Al(CH3CH(CH2)CH3)(dmap) adsorbed on Al-terminated NiAl(100), dmap: 1-dimethylamino-2-propoxide by RPBE//rev-vdW-DF2 (remark: the same calculation in rev-vdW-DF2 missed its lab check) => formation energy relative to Al(s), CH4(g), H2O(g), NH3(g) and H2(g) 6.94 eV
HCO(ads) on N(CH3)2-precovered Mo(110) with a N(CH3)2 areal density of 4.5 × 10^14 cm⁻², A = 1.12 nm² by rev-vdW-DF2 (remark: this method missed its lab check on clean surfaces) => E_f [CH4(g)/H2O(g)/H2(g) reference] 0.64 eV, E_ads − E_ads(clean surface), positive if weaker 0.45 eV
HCOO(ads) on CO-precovered Ir(211) with a CO areal density of 9.1 × 10^14 cm⁻², A = 1.09 nm² by RPBE//rev-vdW-DF2 (remark: the same calculation in rev-vdW-DF2 missed its lab check on clean surfaces) => E_f [H2O(g)/CH4(g)/H2(g) reference] 2.71 eV, E_ads − E_ads(clean surface), positive if weaker 1.53 eV
single Ge vacancy in the near-interface region of GeO2 on (001)-oriented Ge, in Ge, 3.5 Å from interface 1, site coordinated by 4 Ge, EF at the Ge VBM, chemical potential referenced to Ge by HISS (remark: one site in one model; not converged with the cell's size; not checked against measurements) => formation energy of the +1 charge state 4.05 eV, formation energy of the -2 charge state 4.49 eV